Computed values

rev-vdW-DF2 on r2SCAN+rVV10 geometries gives one Pt atom on free-standing monolayer 1H-MoS2 with a vacancy of one Mo and three of its S neighbours (cut from the upper face) (remark: not checked against measurements; leaving the opening costs more) an activation energy for penetration of the sheet from its lowest-energy site of 1.69 eV.

HSE06 ΔSCF on r2SCAN+rVV10 geometries gives a Cl atom (in Cl3MoO; bonded to Mo; accepting an H bond from O; one of 3 alike) of the adsorbed product of the step O-H* + MoOCl4 → O-MoOCl3* + HCl on hydroxylated α-Al2O3(0001) termination with 15.3 μ-OH/nm² (coverage 0.73 × 10¹⁴ cm⁻²) (remark: its lab check passed, but had no case like this; the product may have lower forms) an EB(Cl 2p3/2) (adsorbate-free surface E_vac = 0, calibrated to one experimental line) of 202.10 eV.

rev-vdW-DF2 gives one Li atom on free-standing pristine monolayer 1H-NbS2 (at the transition state for passing through) a normal distance to the central plane of the 2D layer of 0.00 Å, a Bader charge on the Li atom of 0.79 e, a Hirshfeld magnetic moment of Li of 0.00 μB, a net magnetic moment (spin) of 0 μB, a r_min(Li–Nb) of 2.24 Å and a r_min(Li–S) of 2.42 Å.

DD-PBE0 gives self-trapped holes (a peroxide at charge +2) in amorphous In-Ga oxide (In:Ga = 1:1) (on atoms within a few Å of an O site at the top of the valence band, originally bonded to Ga at 1.82 Å, Ga at 1.88 Å, In at 2.26 Å) (remark: a learned potential made the glass; not checked against measurements, and a related check on crystals missed; one site in one model) an E_CBM - E(+2/0) of 2.29 eV and an E(+2/0) - E_VBM of 1.45 eV.

rev-vdW-DF2//r2SCAN+rVV10 predicts that the reaction 1/2 H2(g) → H(surface) on Ir(100) slab, initially bare, with H surface coverage of 6.8 atoms per square nanometre (surface unit cell of 1.18 nm²) (remark: r2SCAN+rVV10 missed its lab check) has a mean differential reaction energy over the range from zero to this coverage of -0.65 eV and a mean energy change of the reaction on going from 3.4 nm⁻² to this coverage of -0.63 eV.

PBEsol (partly with r2SCAN force constants) + T-matrix and Boltzmann transport predicts that interstitial O in wurtzite GaN (space group P63mc) (neutral, 1e20 defects/cm³, 300 K, relaxation-time approximation) (remark: the same calculation in r2SCAN missed its lab check; rough, as an atom is too loosely held to be harmonic) has a vibrational frequency below which modes carry 50% of the phonon heat flux of 3.5 THz and a phonon mean-free-path threshold below which 50% of heat conduction occurs of 140 nm.

HSE06 on r2SCAN+rVV10 geometries predicts that layered hexagonal (held flat) AlN with In on 16.7% of the cation sites (clamped to the wurtzite phase's (0001) plane at 0% biaxial strain, one quasi-random Al40In8N48 cell) (remark: this method missed its lab check) has a calculated electronic band gap (counting any defect levels) of 3.7 eV.

r2SCAN+rVV10 gives tetragonal P42/nmc ZrO2 with Ga substituting 12.5% of the cation sites and charge-compensating vacancies on 3.12% of the O sites (in-plane cell vectors of the polar phase's (111) plane scaled by -2% biaxial strain, own orientation of lowest energy, one special quasi-random Zr28Ga4O62 cell) (remark: not checked against measurements; the tetragonal cell is distorted, and is tetragonal only on average) an average high-frequency dielectric constant ε∞ of 4.93.

r2SCAN+rVV10 predicts that an inhibitor layer of imidazole (bound by imidazole → C3H3N2* + ½ H2) on clean molybdenum (110) surface (1.54 nm² slab cell, inhibitor loading 0.7 molecules/nm²) has a van der Waals surface coverage of 0.12, a maximum pinhole diameter of 10.4 Å and a mean vertical distance from the surface to the molecules' topmost atoms of 4.9 Å.

r2SCAN+rVV10 gives amorphous SiO2 bearing 4.1 Si-CH3 per nm², with adsorbed GeH4 (intact molecule, surface coverage 0.69 nm^-2) (remark: not checked against measurements; one small patch, and a learned potential made the glass) an E_ads (negative for stable adsorption) of -0.29 eV.

PBE0-D3(BJ)/SMD//B3LYP-D4 predicts that NH3-induced Si–O bond scission in Si(CH3)(OH)2–OSiH3 (low-k OSG cluster model) in water (associative pathway, 3 additional explicit waters, etchant concentration 1 mol/L) (remark: this method missed its lab check; the change with temperature is unreliable) has a log10(k_Eyring/s⁻¹) per bond at 80 °C with 1 mol/L etchant of -4.6.

ωB97X-D3(BJ) gives gaseous InMe(dmp)⁻ (singlet, anion of: (3-dimethylaminopropyl)(methyl)indium) a shortest centre–ligand In–C bond distance of 2.310 Å, a longest centre–ligand distance r_max(In–C) of 2.330 Å, an In–N separation of 2.773 Å, a carbon–indium–carbon angle of 93 deg, a smallest ∠(C–In–N) of 73 deg and a ∠(C–In–N)_max of 86 deg.

PBEsol on r2SCAN geometries predicts that molybdenum interstitial in amorphous Ta50N32O18 (seeded in the largest open-volume sites and relaxed, site-averaged) (remark: the same calculation in r2SCAN missed its lab check; a learned potential made the glass; some hops end in hardly any well; a lower path may be missing; the glass settled further at some sites; single hops understate the barrier to diffusion) has a single-hop diffusion barrier, easiest hop of 1.44 eV and a solution energy at the saddle point of the lowest-barrier hop, relative to bulk Mo of 2.25 eV.

HSE06//r2SCAN+rVV10 predicts that initially bare Si0.5Ge0.5(100), with buckled dimers (p(2×2)), after adsorbing 1.6 F per nm² (surface unit cell of 1.23 nm²) (remark: one random arrangement of the alloy; r2SCAN+rVV10 missed its lab check on level shifts) has a change in vacuum level on surface modification, aligned to the potential in the slab interior of 0.38 eV.

r2SCAN predicts that an O atom (bonded to 1 In, 1 Ga and 2 Zn; 3.67 Å from the defect) at an O vacancy (charge +2; the missing O was bonded to 1 Ga and 3 Zn; nearest metals Zn at 2.2 Å, Zn at 2.4 Å, Ga at 2.4 Å, Zn at 2.6 Å and Ga at 3.1 Å) in amorphous InGaZnO_x (In/Ga/Zn molar ratio 1/1/4) (remark: such values missed their lab check; a learned potential made the glass) has a ¹⁷O QCC (C_Q) of -4.15 MHz and a η (EFG) of 0.52.

LDA predicts that polar orthorhombic (Pca21) HfO2 with La on 12.5% of the cation sites, Ti on 6.25% of the cation sites and compensating vacancies on 3.12% of the O sites (stress-free, one quasi-random Hf26La4Ti2O62 cell, uniform polarization reversal with the polar and spacer layers swapping roles) (remark: not checked against measurements; the polar phase is strongly distorted) has a relative energy of the reversed state (initial state = 0, dopants not redistributed) of 14.1 meV per formula unit and a spontaneous polarisation along c, taken as half the switched charge of 39.0 μC/cm2.

CCSD(T) with measured sublimation enthalpies and rev-vdW-DF2's formation energy of the solid predicts that the reaction 6 Al(CH3CH(CH2)CH3)3(g) + Ti(N(CH3)2)2Cl2(g) → TiAl2(s) + 2 Al(CH3CH(CH2)CH3)2(N(CH3)2)(g) + 2 Al(CH3CH(CH2)CH3)2Cl(g) + 5 CH3CH(CH3)CH3(g) + 5 CH3C(CH2)CH3(g) has a heat of reaction at 298 K (ΔH) of -0.98 eV.

ωB97M-V//ωB97X-D3(BJ) predicts that gaseous GaBr3(SMe2) (name: tribromo(dimethyl sulfide)gallium) (remark: not checked against measurements) has a vertical IP of 10.06 eV, an adiabatic IP of 9.32 eV, an adiabatic electron affinity for forming the anion as weakly bound fragments of 1.21 eV and a vertical detachment energy of the anion (weakly bound fragments) of 3.42 eV.

DD-RSH-CAM predicts that Ru on Al's site in YAl3N4 (space group Cm) (an ordered alloy, on the 2a site with 4 N neighbours at a mean 1.95 Å) (remark: a further charge may be stable) has a highest stable defect charge state of 3 e and a lowest stable net charge of -2 e.

ωB97M-V//ωB97X-D3(BJ) predicts that the gas-phase ligand exchange TiCpCl3 + AlH3 → TiHCpCl2 + AlH2Cl (remark: not checked against measurements) has an enthalpy change at 298 K from the separated reactants to the singlet activated complex of step 2 of 2 of -75.3 kJ/mol.

LAK on r2SCAN geometries gives a Zn atom (neighbours O at 1.92, 1.94, 2.06 and 2.24 Å; nearest metal Zn at 3.12 Å; 1.92 Å from the defect) at an O vacancy (charge +2; the missing O was bonded to 1 In and 3 Zn; nearest metals Zn at 1.9 Å, In at 2.1 Å, Zn at 2.2 Å, Zn at 3.1 Å and Zn at 3.2 Å) in indium zinc oxide (amorphous, 1 In per 1 Zn) (remark: such values missed their lab check; a learned potential made the glass) a nuclear quadrupole coupling constant C_Q of ⁶⁷Zn of 52.1 MHz and a η (EFG) of 0.47.

LAK on r2SCAN geometries gives an O atom (bonded to 2 In and 1 Ga; 3.70 Å from the defect) at an O vacancy holding one H (charge -1; as H on metal; the missing O was bonded to 4 In; nearest metals In at 1.8 Å, In at 2.0 Å, In at 2.6 Å, In at 2.8 Å and In at 3.4 Å) in amorphous InGaZnO_x (In/Ga/Zn molar ratio 4/1/1) (remark: such values missed their lab check; a learned potential made the glass; it may ionize in a larger cell; metals trap two of the electrons, and in HSE06 such forms are almost never as stable as charge +1) a ¹⁷O QCC (C_Q) of 4.72 MHz.

LAK on r2SCAN geometries gives an O atom (bonded to 2 In, 1 Ga and 1 Zn; 3.35 Å from the defect) at an O vacancy (charge 0; the missing O was bonded to 1 In, 1 Ga and 1 Zn; nearest metals Zn at 1.5 Å, Ga at 1.7 Å, In at 2.7 Å, Zn at 3.2 Å and Zn at 3.4 Å) in amorphous InGaZnO_x (In/Ga/Zn molar ratio 5/1/6) (remark: such values missed their lab check; a learned potential made the glass; it may ionize in a larger cell) a ¹⁷O QCC (C_Q) of 2.00 MHz.

PW6B95-D3(BJ)//ωB97X-D3(BJ) gives the gas-phase reaction CH3C(O)OH + SiF(OSiH3)3 → HF + Si(OSiH3)3(OC(O)(CH3)) (second reactant: a molecular model of a fluoride; surface modeled: silica) (remark: not checked against measurements) an enthalpy change of the reaction at 298 K of 36.9 kJ/mol.